Task: estimate the DFT-r2SCAN result for Zn2Pt5Pd4 in C2/m, no. 12.
Answer: NN Pd–Zn separation 2.66 angstrom, NN Pt–Zn separation 2.67 angstrom, NN Pd–Pt separation 2.71 angstrom and closest Pt–Pt contact distance 2.76 angstrom

Q: What does DFT-r2SCAN give for NiMnLa2Ge4 in Amm2, no. 38?
A: The number of 5d electrons per lanthanum atom in filled states is 2.2, the centre of gravity of the occupied La 5d states with respect to the Fermi energy is -2.68 eV, the number of 4f electrons per lanthanum atom in filled states is 0.2, the centre of gravity of the occupied La 4f states with respect to the Fermi energy is -1.74 eV, the number of 3d electrons per manganese atom in filled states is 5.6 and the centre of gravity of the occupied Mn 3d states with respect to the Fermi energy is -3.18 eV.

Q: What does DFT-r2SCAN give for Ta5Sb4 in I4/m, no. 87?
A: The real part ε_1 of the complex permittivity for 633 nm light is 3.1 and the ε_2 at 633 nm is 20.

Q: What does r²SCAN+U give for MnZr4P6O24 in R-3, no. 148?
A: The elastic stiffness constant C15 is -1.4 GPa.

Task: estimate the r²SCAN+rVV10 result for PuCeRb2Se4 in P2/m, no. 10.
Answer: net magnetization 0.75 μ_B/atom

Q: What does r²SCAN+U give for Np3InRb2O12 in C2/m, no. 12?
A: The electric field gradient (EFG) V_zz at rubidium nuclei is 0.64 ×10²¹ V/m², the asymmetry parameter of the electric field gradient at Rb is 0.12, the Rb quadrupolar coupling constant C_Q (absolute value) is 2.08 MHz, the Rb NQR frequency ν_NQR (highest line) is 1.04 MHz, the electric field gradient (EFG) V_zz at indium nuclei is 2.99 ×10²¹ V/m² and the asymmetry parameter of the electric field gradient at In is 0.61.

Task: estimate the DFT-r2SCAN result for Ca4GaBi in C2/c.
Answer: D_calc 3.66 g/cm3

Q: What does r²SCAN+U give for InFeSr2O5 in Cmc21, no. 36?
A: The a-axis electron effective mass is 10 mₑ, the m_e*[010] is 15 mₑ and the m_e*[001] is 22 mₑ.